Calculated properties

compound  symmetry  functional  result
Ag2Cu3Sr  P6/mmm, #191  r2SCAN meta-GGA  mean net atomic charge of Sr from Bader analysis 1.39 e; mean net atomic charge of Cu from Bader analysis -0.18 e; mean net atomic charge of Ag from Bader analysis -0.43 e
PbO2  P2_1/m, #11  r2SCAN+rVV10  mean net atomic charge of Pb from Bader analysis 1.56 e; mean net atomic charge of O from Bader analysis -0.78 e
BiIn8Mg2  P4/mmm, #123  r2SCAN meta-GGA  mean net atomic charge of Mg from Bader analysis 1.43 e; mean net atomic charge of In from Bader analysis -0.33 e; mean net atomic charge of Bi from Bader analysis -0.20 e
CuMnSe2O8  C2/m, #12  r2SCAN+U  mean net atomic charge of Cu from Bader analysis 1.33 e; mean net atomic charge of Mn from Bader analysis 1.64 e; mean net atomic charge of Se from Bader analysis 2.93 e; mean net atomic charge of O from Bader analysis -1.10 e
C10H7Br2NO3S  P-1, #2  r2SCAN+rVV10  mean net atomic charge of C from Bader analysis 0.40 e; mean net atomic charge of H from Bader analysis 0.03 e; mean net atomic charge of O from Bader analysis -1.19 e; mean net atomic charge of N from Bader analysis -1.21 e; mean net atomic charge of S from Bader analysis 0.40 e; mean net atomic charge of Br from Bader analysis 0.10 e
Pt7Ca2BaB2  R-3m, #166  r2SCAN meta-GGA  mean net atomic charge of Ba from Bader analysis 1.26 e; mean net atomic charge of Ca from Bader analysis 1.43 e; mean net atomic charge of Pt from Bader analysis -0.67 e; mean net atomic charge of B from Bader analysis 0.28 e
Rb6HCl2F3  C2/m, #12  r2SCAN+rVV10  mean net atomic charge of Rb from Bader analysis 0.85 e; mean net atomic charge of H from Bader analysis -0.77 e; mean net atomic charge of Cl from Bader analysis -0.84 e; mean net atomic charge of F from Bader analysis -0.89 e
Zn8Au3Ca3  Immm, #71  r2SCAN meta-GGA  mean net atomic charge of Ca from Bader analysis 1.40 e; mean net atomic charge of Au from Bader analysis -0.96 e; mean net atomic charge of Zn from Bader analysis -0.17 e
Zn4B6O12Se  I-43m, #217  r2SCAN meta-GGA  mean net atomic charge of Zn from Bader analysis 1.25 e; mean net atomic charge of B from Bader analysis 2.45 e; mean net atomic charge of O from Bader analysis -1.57 e; mean net atomic charge of Se from Bader analysis -0.82 e
PtTi3C  Cmcm, #63  r2SCAN meta-GGA  mean net atomic charge of Ti from Bader analysis 1.43 e; mean net atomic charge of Pt from Bader analysis -2.17 e; mean net atomic charge of C from Bader analysis -2.11 e
Np2Na2O7  P2_1/c, #14  r2SCAN+U  mean net atomic charge of Na from Bader analysis 0.91 e; mean net atomic charge of Np from Bader analysis 2.85 e; mean net atomic charge of O from Bader analysis -1.07 e
Al3Pt2La5  Cmcm, #63  r2SCAN meta-GGA  mean net atomic charge of La from Bader analysis 1.06 e; mean net atomic charge of Pt from Bader analysis -2.55 e; mean net atomic charge of Al from Bader analysis -0.07 e
AuAgPd2  Imma, #74  r2SCAN meta-GGA  mean net atomic charge of Pd from Bader analysis -0.02 e; mean net atomic charge of Ag from Bader analysis 0.23 e; mean net atomic charge of Au from Bader analysis -0.20 e
CdSmB5O10  P2_1/c, #14  r2SCAN meta-GGA  mean net atomic charge of Sm from Bader analysis 2.32 e; mean net atomic charge of Cd from Bader analysis 1.41 e; mean net atomic charge of B from Bader analysis 2.43 e; mean net atomic charge of O from Bader analysis -1.59 e
Ga2Au2MgLa  P-3m1, #164  r2SCAN meta-GGA  mean net atomic charge of La from Bader analysis 1.60 e; mean net atomic charge of Mg from Bader analysis 1.61 e; mean net atomic charge of Au from Bader analysis -1.54 e; mean net atomic charge of Ga from Bader analysis -0.07 e
YCu3Al2  P6/mmm  r2SCAN meta-GGA  mean net atomic charge of Y from Bader analysis 1.65 e; mean net atomic charge of Cu from Bader analysis -1.34 e; mean net atomic charge of Al from Bader analysis 1.19 e
Cu2Te2O5Cl2  P-4  r2SCAN+U  mean net atomic charge of Cu from Bader analysis 1.19 e; mean net atomic charge of Te from Bader analysis 2.42 e; mean net atomic charge of Cl from Bader analysis -0.62 e; mean net atomic charge of O from Bader analysis -1.20 e
Mg5SnO10B2  C2/m, #12  r2SCAN meta-GGA  mean net atomic charge of Mg from Bader analysis 1.76 e; mean net atomic charge of Sn from Bader analysis 2.54 e; mean net atomic charge of B from Bader analysis 2.41 e; mean net atomic charge of O from Bader analysis -1.62 e
Mn2As  Pnma, #62  r2SCAN meta-GGA  mean net atomic charge of Mn from Bader analysis 0.65 e; mean net atomic charge of As from Bader analysis -1.29 e
KNaReCl6  P-31c  r2SCAN+rVV10  mean net atomic charge of K from Bader analysis 0.87 e; mean net atomic charge of Na from Bader analysis 0.88 e; mean net atomic charge of Re from Bader analysis 1.85 e; mean net atomic charge of Cl from Bader analysis -0.60 e
Re2MoTe4  P1, #1  r2SCAN+rVV10  mean net atomic charge of Mo from Bader analysis 0.73 e; mean net atomic charge of Re from Bader analysis 0.25 e; mean net atomic charge of Te from Bader analysis -0.30 e
Cs2Ag2ZrTe4  C222  r2SCAN+rVV10  mean net atomic charge of Cs from Bader analysis 0.78 e; mean net atomic charge of Ag from Bader analysis 0.04 e; mean net atomic charge of Zr from Bader analysis 1.68 e; mean net atomic charge of Te from Bader analysis -0.83 e
Al2CoFe  P4/mmm, #123  r2SCAN meta-GGA  mean net atomic charge of Fe from Bader analysis -1.86 e; mean net atomic charge of Co from Bader analysis -1.86 e; mean net atomic charge of Al from Bader analysis 1.86 e
SrSc2Pt3  P4/mmm  r2SCAN meta-GGA  mean net atomic charge of Sr from Bader analysis 1.31 e; mean net atomic charge of Sc from Bader analysis 1.68 e; mean net atomic charge of Pt from Bader analysis -1.56 e